Calculated properties

the gas-phase dissociative electron attachment e⁻ + InH3(PMe3) → InH2(PMe3)⁻ + H
functional: CCSD(T)//ωB97X-D3(BJ)
remark: not checked against measurements
thermodynamic energy threshold E_thr at 0 K: 2.15 eV

a-InGaZnO4 (low density, 5.53 g/cc), O atom (neighbours In at 2.13 Å (which has 4 O), In at 2.21 Å (4 O), In at 2.28 Å (5 O), In at 2.29 Å (6 O); 3.08 Å from the defect) at an O vacancy (charge +1; the missing O was bonded to 4 In; nearest metals In at 2.2 Å, In at 2.3 Å, In at 2.5 Å, In at 2.5 Å and Ga at 3.5 Å)
functional: HSE06 on r2SCAN geometries
remark: not checked against measurements; a learned potential made the glass; this form is never the stable one in HSE06
¹⁷O isotropic hyperfine coupling constant: -104 MHz
principal value of A(¹⁷O) with the smallest magnitude: -85.0 MHz
¹⁷O hyperfine coupling Ayy (intermediate-magnitude principal value): -86.0 MHz
principal ¹⁷O hyperfine coupling constant of largest magnitude: -141 MHz

dissociative ionization of gaseous In(OH)2 to In(OH)⁺ + OH + 2e⁻ by electron impact
functional: CCSD(T)//ωB97X-D3(BJ)
remark: not checked against measurements
thermodynamic energy threshold E_thr at 0 K: 10.87 eV

Zr(NEtMe)4 adsorbed on α-cristobalite SiO2(101) with 2.4 OSiMe3 and 2.4 OH per nm², intact molecule, surface coverage 0.61 nm^-2
functional: RPBE-D3//r2SCAN+rVV10
remark: not checked against measurements; one of several forms of this termination
electronic adsorption energy ΔE_ads, exothermic negative: -0.86 eV

bare ruthenium(0001), reaction C5H14NSi* + NH3 → SiMe3(NMe2) + NH2* at a full inhibitor layer of (dimethylamino)trimethylsilane (bound by SiMe3(NMe2) → SiC5H14N* + ½ H2; 1.9 per nm²), cell footprint 1.57 nm², gas pressure set to 10 Pa
functional: transition-state theory on r2SCAN+rVV10
remark: this method missed its lab check on layers' densities and losses; the loss may only thin the layer
log10(net TOF / s⁻¹) at 150 °C, without competing reactions: -6.3
log10(net TOF / s⁻¹) at 250 °C, without competing reactions: -4.8
log10(net TOF / s⁻¹) at 350 °C, without competing reactions: -3.8
log10(net TOF / s⁻¹) at 450 °C, without competing reactions: -3.0

antipolar o-HfO2 (100) film (Pbca, freestanding, 6 cation layers thick), 10.0 × 5.2 × 5.0 Å cell setting, each surface with 1 × (2 N in place of 3 O) per 26 Å² cell
functional: r2SCAN+rVV10
remark: not checked against measurements; the k-mesh can miss a band edge
electron affinity (EA) based on the bulk conduction band edge, averaged over the top and bottom surfaces: 2.76 eV

copper in Fm-3m, (111) cleavage through a layer of substitutional Zr on Cu sites, Zr coverage 4.52 atoms nm⁻² or 1 per 4 primitive 1×1 cells, no net cell charge, cleavage through a 2.06 Å interlayer gap
functional: r2SCAN meta-GGA
traction at a rigid opening displacement of 2.2 Å: 3.42 GPa

Hf-doped SrTiO3 perovskite (1 Hf replacing Ti per 4 f.u.), (111)-oriented film under -2% biaxial strain, space group P1, pseudocubic axes with a ≤ b ≤ c
functional: DFT-LDA
remark: not checked against measurements; for one orientation of the dopants; the cell is polar, so this may be a frozen ferroelectric's response; omits the quantum motion that keeps real SrTiO3 non-polar; includes local shifts around the defects
point-charge polarization with formal ionic charges: 5.0 μC/cm2

monoclinic (P21/c) Hf0.5Zr0.5O2 with uncompensated vacancies on 3.12% of the O sites, clamped to the polar phase's (001) plane at +2% biaxial strain, in its own lowest orientation, one quasi-random Hf16Zr16O62 cell
functional: r2SCAN+rVV10
cell volume divided by the number of cation sites: 34.79 Å³
mean in-plane stress (tensile positive): 0.3 GPa

gaseous GeCl3(NHMe2), name: trichloro(dimethylamine)germanium
functional: ωB97M-V//ωB97X-D3(BJ)
remark: not checked against measurements
adiabatic IE: 6.12 eV

second transition state in the aqueous cleavage of the Si-O bond of Si(OH)F2-OSiH3 (a cluster model of SiO2) by HF2⁻ with NH4⁺, 3 further explicit waters, etchant at 1 mol/L, its parts already together, associative path; at this point: Si-F forms and 3 H transfers
functional: ωB97M-V/SMD//B3LYP-D4
Si(central)–O(leaving) Wiberg index: 0.59
IAO partial charge of the central Si: 1.96 e
IAO-derived partial atomic charge on the O being displaced: -1.02 e
forming-bond Si–F Wiberg index: 0.20

hydroxylated α-Al2O3(0001) surface with 15.3 bridging OH groups per nm², Si atom (in C2H7OSi; bonded to O and 2 C, and to O of the surface) of the adsorbed product of the step O-SiMe2(NMe2)* + H2O → O-SiMe2(OH)* + HNMe2 (earlier: SiMe2(NMe2)2 binds at O-H and loses NMe2 as HNMe2), adsorbed at an areal density of 0.73/nm²
functional: r2SCAN ΔSCF on r2SCAN+rVV10 geometries
remark: not checked against measurements; the product may have lower forms
Si 2p3/2 core-level shift relative to Si bonded to 2 N and 2 C in gas-phase SiMe2(NMe2)2: -0.50 eV
initial-state part of the Si 2p3/2 shift (relative to Si bonded to 2 N and 2 C in gaseous SiMe2(NMe2)2): 0.05 eV
final-state (screening) part of the Si 2p3/2 shift (relative to Si bonded to 2 N and 2 C in gaseous SiMe2(NMe2)2): -0.55 eV

a-InGaZnO (In:Ga:Zn = 5:1:6), O atom (bonded to 2 In and 2 Zn; 3.76 Å from the defect) at an O vacancy holding one H (charge +1; as H on metal; the missing O was bonded to 2 In and 2 Zn; nearest metals Zn at 1.9 Å, In at 2.0 Å, In at 2.2 Å, Zn at 2.4 Å and Zn at 3.0 Å)
functional: LAK on r2SCAN geometries
remark: such values missed their lab check; a learned potential made the glass; the sign means little, as η is near 1
¹⁷O NMR quadrupolar coupling parameter C_Q: 2.50 MHz

Si in Fd-3m, ordered alloy with O on 1 of 16 Si sites, neutral Si15O cell of symmetry Imm2, in tension along [111], other stresses relaxed
functional: r2SCAN meta-GGA
remark: the cell distorts with no load, and only one orientation of that was followed
ΔV/V0 at 15% tensile strain: 11.1 %
ΔV/V0 at 17.5% tensile strain: 13.3 %
ΔV/V0 at 20% tensile strain: 15.5 %
ΔV/V0 at 22.5% tensile strain: 18.3 %

Ni3Sn in Pmmn, averaged over orientations, single crystal with fully diffuse surfaces, with the a axis shorter than b
functional: PBEsol + a Boltzmann size-effect model
remark: not checked against measurements; its bulk resistivity comes from a calculation that missed its lab check
resistivity at 295 K for a film thickness of 5 nm: 17.3 uOhm cm
resistivity at 295 K for a film thickness of 10 nm: 12.6 uOhm cm
resistivity at 295 K for a film thickness of 20 nm: 10.0 uOhm cm
resistivity at 295 K for a film thickness of 50 nm: 8.47 uOhm cm

KTaO3 perovskite, film with -3% equibiaxial strain in the (001) plane, P4mm symmetry, axes apc ≤ bpc, monodomain, cell fully clamped, 0 K
functional: r2SCAN+rVV10 with PBEsol's Born charges and ε∞
remark: this method missed its lab check; functionals give different space groups; the soft mode is very sensitive to the pseudopotentials
average static dielectric constant: 28.3
static dielectric constant εs normal to the film plane: 16.4
static dielectric constant along a: 34.2
static dielectric constant along b: 34.2
static dielectric constant along c: 16.4

gaseous ZrEtCl3⁻, doublet, anion of: trichloro(ethyl)zirconium
functional: ωB97X-D3(BJ)
Hirshfeld spin population on each Cl atom: 0.04

a-InGaZnO (In:Ga:Zn = 10:1:1), In atom (bonded to 6 O at 2.07 to 2.58 Å), pristine, quenched model 3
functional: LAK on r2SCAN geometries
remark: such values missed their lab check, which had only other elements; a learned potential made the glass
¹¹⁵In C_Q: 184 MHz

a regular O atom near the interface of amorphous Al2O3 on bixbyite In2O3(001), 0.1 Å into the amorphous Al2O3 from interface 1, total charge +1, reaction: O-H → H on another O, sought towards the channel's middle
functional: r2SCAN meta-GGA
remark: one path at one site in one model; not checked against measurements
Ea,fwd: 0.02 eV
barrier height for the reverse reaction: 0.69 eV
EFS − EIS: -0.66 eV

the gas-phase dissociative ionization e⁻ + Ru(allyl)Cl(CO)3 → Ru(allyl)(CO)3⁺ + Cl + 2 e⁻
functional: r2SCAN-D4//ωB97X-D3(BJ)
remark: not checked against measurements
thermodynamic energy threshold E_thr at 0 K: 10.34 eV

hydrogenated amorphous silicon carbonitride (a-SiCN:H, 39 at.% H, Si36N22C28H54 cell), reaction Si-H + NH3 → Si-NH2 + H2 of one molecule with one Si-H bond, cleavage of one 1.49 Å bond chosen for a low-lying transition state, between an attacked Si bonded to 1 H, 1 N and 2 C and a leaving H bonded to 1 Si
functional: PBE0-D3(BJ) on r2SCAN+rVV10 geometries
remark: not checked against measurements; the glass is a bond-switching model
encounter complex energy relative to the infinitely separated molecule and glass: -0.60 eV

gallium nitride, W in an interstitial position, atoms exchanged with reservoirs of the pure elements
functional: HSE06 hybrid DFT
remark: a lower state may be missing; an unsure finite-size correction; a hybrid suits this metal reservoir poorly; not checked against measurements
formation energy at the VBM for charge state +5: 2.23 eV

thermal ALD of Mo on Mo(111) from MoOCl4, then H2, doses: 10 Pa for 2 s then 100 Pa for 10 s, with 5 s purges
functional: a mean-field microkinetic model on optB88-vdW//rev-vdW-DF2 (worse than guessing on published processes)
remark: this model missed its lab check; etching; that may be false, as this functional puts deposition too far uphill
net areal density of Mo atoms added per cycle at 200 °C: -0.91 atoms/nm²
net areal density of Mo atoms added per cycle at 300 °C: -0.53 atoms/nm²
net areal density of Mo atoms added per cycle at 400 °C: -6.8 atoms/nm²

gold in Fm-3m, freestanding 3.1 nm (100) film, decomposed using atomic-sphere projections, conduction along [011] at 300 K, film of 15 atomic planes
functional: r2SCAN meta-GGA
surface-state fraction GSS/G of the ballistic conductance (states over 75% localised within 5 Å of the surface): 0.0 %